First-principles data

At the rMS-RPBEl level, HgLaSi [I4₁md, tetragonal] shows a near-Fermi-level density of states (DOS, window half-width ≈ 0.2 eV) of 0.548 states/eV per atom.
According to PBEsol, AgInSe₂ (silver indium diselenide) [P3m1, trigonal] has a near-Fermi-level density of states (DOS, window half-width ≈ 0.2 eV) of 0.181 states/eV per atom, a Voigt–Reuss–Hill shear modulus of 9.97 GPa, a VRH-averaged elastic modulus E of 28.08 GPa, an elastic stiffness c11 of 67.51 GPa, an elastic stiffness c12 of 51.39 GPa and an elastic stiffness c13 of 36.21 GPa.
According to PBEsol+SOC, Ag₂AuPt [P4mm, tetragonal] has a near-Fermi-level density of states (DOS, window half-width ≈ 0.2 eV) of 0.460 states/eV per atom and a ⟨vF⟩ of 6.959 10⁵ m/s.
At the MS2 level, PdMoZr₂ [Fm-3m, cubic] shows a near-Fermi-level density of states (DOS, window half-width ≈ 0.2 eV) of 0.447 states/eV per atom.
At the LDA level, AgPdLu₂ [P4/mmm, tetragonal] (+0.5% uniaxial strain along [110]) (remark: doubtful) shows a near-Fermi-level density of states (DOS, window half-width ≈ 0.2 eV) of 0.579 states/eV per atom and a ⟨vF⟩ of 6.466 10⁵ m/s.
According to vdW-DF2, CoNi8 [I4/mmm] has a near-Fermi-level density of states (DOS, window half-width ≈ 0.2 eV) of 1.588 states/eV per atom, a near-EF spin polarization of -78.89 % and a largest on-site spin moment of 1.780 Bohr magnetons.
At the optB88-vdW level, LuO₃ [Cmcm, orthorhombic] (-2% biaxial strain in the (001) plane) shows a near-Fermi-level density of states (DOS, window half-width ≈ 0.2 eV) of 1.051 states/eV per atom.
At the LDA level, MnCo₄Fe [P6/mmm, hexagonal] (-2.4% uniaxial strain along [0001]) shows a near-Fermi-level density of states (DOS, window half-width ≈ 0.2 eV) of 1.805 states/eV per atom, a near-EF spin polarization of 11.02 % and a largest on-site spin moment of 1.616 Bohr magnetons.
According to HSE06, Ga₃InBa [I-4m2, tetragonal] (+2% biaxial strain in the (001) plane) has a near-Fermi-level density of states (DOS, window half-width ≈ 0.2 eV) of 0.251 states/eV per atom, a ΔE vs. the undeformed cell of 4.683 meV atom⁻¹ and a mean in-plane stress (negative in compression) of 1.566 GPa.
According to LDA, Hf4AlSnC2 [P-6m2] has a near-Fermi-level density of states (DOS, window half-width ≈ 0.2 eV) of 0.294 states/eV per atom.
According to PBEsol, Y2SnS [R-3m] has a near-Fermi-level density of states (DOS, window half-width ≈ 0.2 eV) of 0.608 states/eV per atom, a ⟨vF⟩ of 4.376 10⁵ m/s, a Voigt–Reuss–Hill shear modulus of 24.72 GPa, a VRH-averaged elastic modulus E of 67.13 GPa, an elastic stiffness c11 of 104.5 GPa and an elastic stiffness c12 of 51.00 GPa.
At the r2SCAN level, Al₃Au₂Ba [P6/mmm, hexagonal] shows a near-Fermi-level density of states (DOS, window half-width ≈ 0.2 eV) of 0.356 states/eV per atom, an orientationally averaged unscreened plasma frequency of 5.772 eV, a bare in-plane plasma frequency ωp,ab of 5.428 eV, a c-axis Drude plasma frequency of 6.405 eV, an orientation-averaged ρλ product of 13.60 10⁻¹⁶ Ω m² and a ρλ figure of merit for basal-plane transport of 14.24 10⁻¹⁶ Ω m².
According to HSE06, hexagonal diamond Sn [P63/mmc] has a near-Fermi-level density of states (DOS, window half-width ≈ 0.2 eV) of 0.013 states/eV per atom.
According to PBEsol, CuIn₂ [C2/c, monoclinic] has a near-Fermi-level density of states (DOS, window half-width ≈ 0.2 eV) of 0.322 states/eV per atom, an orientationally averaged unscreened plasma frequency of 7.934 eV and an orientation-averaged ρλ product of 9.841 10⁻¹⁶ Ω m².
At the rVV10 level, TiHfSe₂Te₂ [Pm, monoclinic] (on the lattice of HfZrSe2Te2) shows a near-Fermi-level density of states (DOS, window half-width ≈ 0.2 eV) of 0.373 states/eV per atom.
According to r2SCAN, PdAgP [F-43m, cubic] has a near-Fermi-level density of states (DOS, window half-width ≈ 0.2 eV) of 0.515 states/eV per atom, a ⟨vF⟩ of 7.687 10⁵ m/s, an orientationally averaged unscreened plasma frequency of 6.957 eV and an orientation-averaged ρλ product of 7.874 10⁻¹⁶ Ω m².
At the r2SCAN level, AlZn₂Y₄Mg [R-3m, rhombohedral] shows a near-Fermi-level density of states (DOS, window half-width ≈ 0.2 eV) of 0.849 states/eV per atom.
According to HSE06, MoTiN [P4/nmm, tetragonal] has a near-Fermi-level density of states (DOS, window half-width ≈ 0.2 eV) of 0.381 states/eV per atom, a Voigt–Reuss–Hill shear modulus of 151.1 GPa, a VRH-averaged elastic modulus E of 383.2 GPa, an elastic stiffness c11 of 501.9 GPa, an elastic stiffness c12 of 88.83 GPa and an elastic stiffness c13 of 201.1 GPa.
At the N12 level, AgAl₃Ba₂ [R-3m, rhombohedral] shows a near-Fermi-level density of states (DOS, window half-width ≈ 0.2 eV) of 0.550 states/eV per atom.
At the r²SCAN+D3(BJ)-ATM level, A15 niobium stannide [Pm-3n, cubic] (+0.8% uniaxial strain along [001]) shows a near-Fermi-level density of states (DOS, window half-width ≈ 0.2 eV) of 1.308 states/eV per atom, a ΔE vs. the undeformed cell of -0.249 meV atom⁻¹ and a uniaxial stress (tension positive) of 0.316 GPa.
At the MS-B86bl level, Al₃Au₂Sr [P6/mmm, hexagonal] shows a near-Fermi-level density of states (DOS, window half-width ≈ 0.2 eV) of 0.343 states/eV per atom.
At the WC level, Sn₂AgMgSr [I-4m2, tetragonal] (-3% uniaxial strain along [001]) shows a near-Fermi-level density of states (DOS, window half-width ≈ 0.2 eV) of 0.233 states/eV per atom.
According to AM05, Sb₂CrO₂Te₃ [I4/mmm, tetragonal] has a near-Fermi-level density of states (DOS, window half-width ≈ 0.2 eV) of 0.565 states/eV per atom, a near-EF spin polarization of 21.61 % and a largest on-site spin moment of 3.182 Bohr magnetons.
According to PBEsol+SOC, Nb₂Ba₂Se₂OF₂ [I4/mmm, tetragonal] (remark: doubtful) has a near-Fermi-level density of states (DOS, window half-width ≈ 0.2 eV) of 0.489 states/eV per atom.
At the HSE06 level, MgMoAu2 [P4/mmm] (on the lattice of MgMoIr2) shows a near-Fermi-level density of states (DOS, window half-width ≈ 0.2 eV) of 0.337 states/eV per atom and a ⟨vF⟩ of 7.120 10⁵ m/s.
At the optB86b-vdW level, Nb₂Ta₂CN [P3m1, trigonal] shows a near-Fermi-level density of states (DOS, window half-width ≈ 0.2 eV) of 0.393 states/eV per atom.
At the AM05 level, W₃Ti₂TaC₃ [P3m1, trigonal] shows a near-Fermi-level density of states (DOS, window half-width ≈ 0.2 eV) of 0.442 states/eV per atom.
At the LDA (VWN) level, Nb3In [Pm-3n] shows a near-Fermi-level density of states (DOS, window half-width ≈ 0.2 eV) of 1.620 states/eV per atom.
At the LDA level, AuAg4 [I4/m] (at 2.5 GPa) shows a near-Fermi-level density of states (DOS, window half-width ≈ 0.2 eV) of 0.264 states/eV per atom.
According to r2SCAN, InCuPtTi [F-43m, cubic] has a near-Fermi-level density of states (DOS, window half-width ≈ 0.2 eV) of 0.413 states/eV per atom and a ⟨vF⟩ of 3.103 10⁵ m/s.
According to rev-vdW-DF2, VWSi₂C₄ [P3m1, trigonal] has a near-Fermi-level density of states (DOS, window half-width ≈ 0.2 eV) of 0.399 states/eV per atom.
At the PBEsol level, Ni₂LaGe₂ [I4/mmm, tetragonal] shows a near-Fermi-level density of states (DOS, window half-width ≈ 0.2 eV) of 0.821 states/eV per atom, an orientationally averaged unscreened plasma frequency of 4.516 eV, a bare in-plane plasma frequency ωp,ab of 4.121 eV, a c-axis Drude plasma frequency of 5.218 eV, an orientation-averaged ρλ product of 11.54 10⁻¹⁶ Ω m² and a ρλ figure of merit for basal-plane transport of 12.79 10⁻¹⁶ Ω m².